Computed values

hydroxylated α-cristobalite SiO2(101) with 4.9 single silanols per nm², reaction O-Hf(C5H5)(NMe2)2* + H2O → O-Hf(NMe2)2(OH)* + CpH (co-reactant's ligand exchange; following O-H* + HfCp(NMe2)3 → O-Hf(C5H5)(NMe2)2* + HNMe2; the grafted Hf is bonded to one O of the surface), 1.63 nm² supercell
functional: r2SCAN+rVV10
Hf-O internuclear distance across the new bond in the optimized product structure: 1.96 Å

clean (100) surface of TiN, O atom (bonded to H and O; donating an H bond to N) of intact adsorbed H2O2, θ = 0.86 nm⁻²
functional: PBEsol ΔSCF on r2SCAN+rVV10 geometries
remark: not checked against measurements; at best metastable, as a reacted form is lower
O 1s core-level shift relative to O bonded to H and O in gas-phase H2O2 (adsorbate-free surface's work function added): -5.89 eV

Pd (palladium) (space group Fm-3m, cubic), H at a vacancy trap site, H in 3-fold Pd coordination
functional: PBEsol on rescaled r2SCAN geometries
remark: run without spin, though r2SCAN would give the crystal moments
ZPE-uncorrected E_bind(H_i–vacancy) with attraction taken as positive: 0.15 eV
vacancy trap binding energy for the hydrogen interstitial (attraction positive, r2SCAN ZPVE included): 0.03 eV

formation of cyclo[C(CH2CH3)CH2CH2CHCH]* and H* from cyclo[C(CH2CH3)CH2CH2CH2CH]* on the Mo(110) facet
functional: RPBE//rev-vdW-DF2
remark: not checked against measurements
reaction energy for separately adsorbed reactants and products: -0.34 eV

AlAs (aluminium arsenide), H_i, net charge +1 e
functional: PBEsol (partly with r2SCAN force constants) + T-matrix
remark: not checked against measurements; the defect's scattering is probably a little low; a weak resonance can come from the cell's size; rough, as an atom is too loosely held to be harmonic
resonance frequency for phonon scattering: 0.60 THz

Ba-doped rutile TiO2 with 2 Ba replacing Ti and 2 O vacancies per 8 formula units, stress-free C2 structure, lowest-energy arrangement identified
functional: r2SCAN+rVV10
remark: not checked against measurements; the rutile cell is probably only metastable; the rutile cell is partly reconstructed; functionals give different space groups; the structure is a saddle, not a minimum
Ba effective coordination number: 7.5
Δr_max(Ba) from the ideal site: 0.75 Å
Δr_max(O) from the ideal site: 1.03 Å

the gas-phase reaction HfCp2Cl2 + SiF(OH)(OSiH3)2 → Hf(OSiF(OSiH3)2)CpCl2 + CpH, second reactant: a molecular model of a silanol beside a fluoride; surface modeled: silica
functional: ωB97X-D3(BJ)
activation entropy ΔS‡ at 298 K and 1 bar for the singlet pathway from isolated reactants: -233.5 J/(mol K)
ZPE contribution to ΔH‡ relative to the separated reactants on the singlet surface: -9.0 kJ mol⁻¹

amorphous InGaZnO4, In atom (neighbours O at 1.99, 2.02, 2.07 and 2.23 Å; nearest metal Zn at 2.97 Å; 2.47 Å from the defect) at an O vacancy (charge +2; the missing O was bonded to 1 In, 1 Ga and 1 Zn; nearest metals Ga at 2.1 Å, Zn at 2.1 Å, In at 2.5 Å, Ga at 3.0 Å and Zn at 3.4 Å)
functional: r2SCAN ΔSCF
remark: not checked against measurements; a learned potential made the glass; without the cell's charged background, about 0.2 eV higher per unit of positive charge
ΔEB(In 3d) with respect to the pristine-film In average: 0.25 eV

near-interface N vacancy in SiO2/Si3N4, d = 4.6 Å into a-Si3N4 from interface 1, 3 Si nearest neighbors, EF − EV(a-Si3N4) = 0, N2-molecule chemical potential
functional: HSE06 hybrid DFT
remark: one site in one model; not checked against measurements
defect formation energy in charge state 0: 3.69 eV
defect formation energy in charge state -1: 6.74 eV
defect formation energy in charge state -2: 10.60 eV

[Zn(C2H8N2)(H2O)4]²⁺(aq) ⇌ [Zn(C2H8N2)(OH)(H2O)3]⁺(aq) + H⁺(aq), ligand, in any protonation state: ethylenediamine
functional: ωB97M-V/SMD//B3LYP-D4 with 12 explicit outer waters
remark: this method missed its lab check; the method's mean absolute error on like measurements is 1.6 log units
pKa (25 °C): 9.9
standard reaction Gibbs energy at 25 °C: 56.7 kJ mol⁻¹

decomposition of surface-bound CH3CH(CH3)N to surface-bound CH3C(CH3)N and hydrogen adatom on Cu(111)
functional: r2SCAN+rVV10//rev-vdW-DF2
remark: the same calculation in rev-vdW-DF2 missed its lab check
activation energy (Ea) relative to the adsorbed reactant state: 0.88 eV

gaseous AlS, name: aluminium monosulfide
functional: ωB97M-V//ωB97X-D3(BJ)
S 3p character of the added electron's orbital in the geometry-optimised anion: 38 %
Al 3s character of the added electron's orbital in the geometry-optimised anion: 35 %
Al 3p character of the added electron's orbital in the geometry-optimised anion: 21 %
contribution from outside the free atoms' occupied shells to the extra electron's orbital in the optimised anion: 7 %
RMS radius of the excess-electron orbital in the relaxed anion: 2.1 Å

amorphous In-Ga-Zn oxide (In:Ga:Zn = 3:1:2), In atom (with a share of the trapped electrons; neighbours O at 2.05, 2.14, 2.15 and 2.37 Å; nearest metal In at 2.82 Å; 5.1 Å from the defect) at interstitial H (charge -1; as a hydroxyl; nearest metals Zn at 2.3 Å, In at 2.4 Å, In at 2.7 Å, In at 2.8 Å and In at 3.0 Å)
functional: HSE06 ΔSCF on r2SCAN geometries
remark: not checked against measurements; a learned potential made the glass; metals trap two of the electrons, and in HSE06 such forms are almost never as stable as charge +1; includes a lasting rearrangement of the glass; without the cell's charged background, about 0.2 eV higher per unit of positive charge
ΔEB(In 3d) with respect to the pristine-film In average: -0.35 eV

Pt single atom on suspended monolayer h-BN with a single V_B defect, relaxed adsorption geometry
functional: r2SCAN+rVV10
q_Bader(Pt): 0.80 e
Hirshfeld magnetic moment of Pt: 0.58 Bohr magnetons
total magnetic moment: 1 Bohr magnetons
shortest platinum–nitrogen distance: 1.91 Å

bare W(110), reaction [C3H8N]* + Hf(NMe2)4 → NMe2* + [C3H8N]Hf(NMe2)3* (Hf(NMe2)4 = tetrakis(dimethylamido)hafnium) at a full inhibitor layer of trimethylamine (bound by NMe3 → C3H8N* + ½ H2; 3.4 per nm²), less one molecule per cell,, 1.48 nm² cell
functional: r2SCAN+rVV10
remark: an unconfirmed saddle
shorter reacting Hf–N bond distance at the saddle point: 2.36 Å
longer forming-or-breaking Hf-N distance at the TS: 3.03 Å
interatomic distance between the reacting nitrogen and tungsten atoms at the transition state: 2.14 Å

Ca-Ti co-doped wurtzite GaN with 8.33% Ca and 8.33% Ti on the cation sites, (0001) film, εxx = εyy = +2%, single SQS cell (Ga40Ca4Ti4N48)
functional: r2SCAN+rVV10
remark: not checked against measurements
kt^2: 6.2 %

gaseous WS, name: tungsten monosulfide
functional: CCSD(T)//ωB97X-D3(BJ)
remark: not checked against measurements; a ground state's spin is unsure
vertical first electron affinity: 1.37 eV
EA (adiabatic): 1.52 eV
anion VDE: 1.59 eV

monoclinic hafnium dioxide, Au_Hf, spin-polarized, total moment 1 μB at charge state -4 and 0 μB at charge state -5
functional: DD-r2SCAN
remark: it has rearranged away from the named sites; one charge is never the lowest (negative U); an unsure charge correction
generalized coordinate change ΔQ, charge states -4/-5: 4.88 amu^½ Å
max. atomic displacement, -4/-5: 0.32 Å

P at the symmetric [1-210] tilt grain boundary with (20-21) boundary plane in hcp Ru, 0.72 nm² per solute atom
functional: DFT (PBEsol)
remark: the same calculation in r2SCAN missed its lab check
solute segregation energy to the lowest-energy site from a substitutional site in bulk Ru (negative if bound): -1.32 eV

gas-phase silylation Rh(acac)3 + SiH4 → Rh(SiH3)(acac)2 + Hacac, Hacac: acetylacetone (enol), acac: acetylacetonate
functional: transition-state theory with Eckart tunneling on PBE0-D3(BJ)//ωB97X-D3(BJ)
remark: not checked against measurements; part of the path wasn't followed, so the barrier may be higher
log10 k_HPL at 100 °C (k in cm³/molecule/s): -27.5
log10 k_HPL at 200 °C (k in cm³/molecule/s): -24.3
log10 k_HPL at 300 °C (k in cm³/molecule/s): -22.3
log10 k_HPL at 400 °C (k in cm³/molecule/s): -20.8

second transition state in the aqueous cleavage of the Si-Si bond of Si(SiH3)2(OH)-SiH3 (a cluster model of silicon) by HF, 2 further explicit waters, etchant at 1 mol/L, associative path; at this point: Si-Si breaks and 2 H transfers
functional: ωB97M-V/SMD//B3LYP-D4
Si-Si Wiberg bond order (bond to the leaving group): 0.09
IAO atomic charge at the Si centre: 1.09 e
IAO charge on the leaving Si: -0.24 e

Pca2₁ Hf0.5Zr0.5O2 with 3.12% Ca on cation sites, compensated by vacancies on 1.56% of O sites, (111) film, εxx = εyy = +2%, single SQS cell (Zr16Hf15CaO63)
functional: r2SCAN+rVV10
remark: not checked against measurements
average clamped static dielectric constant: 25.8
static relative permittivity εr along the film normal at constant strain: 25.0
direction-averaged optical permittivity: 4.83
static dielectric constant along the long a axis at fixed strain: 21.4
strain-clamped static dielectric constant εbb: 27.2
clamped static relative permittivity along the polar axis c: 28.6

oxidative addition (OA) saddle point of the gas-phase reaction RhCl(CO) + H2O → RhH(OH)Cl(CO), along the triplet reaction coordinate
functional: ωB97X-D3(BJ)
O-H distance (breaking bond): 1.63 Å
O-H Mayer bond order (breaking bond): 0.20
forming Rh–O bond length: 2.02 Å
Mayer bond order of the incipient Rh···O bond: 0.72
forming Rh–H bond length: 1.53 Å
Mayer bond order of the incipient Rh···H bond: 0.75

hydrogenated amorphous silicon carbon nitride (SiCN:H) with 39 at.% H (model composition Si36N22C28H54), reaction Si-CH3 + H2 → Si-H + CH4 of one molecule with one Si-CH3 bond, at the bond with the lowest-energy activated complex found
functional: r2SCAN on r2SCAN+rVV10 geometries
remark: barely checked against measurements; the glass is a bond-switching model; probably about 0.2 eV too low, to judge by coupled cluster on molecules
energy barrier relative to the most stable pre-reaction complex at the bond: 2.66 eV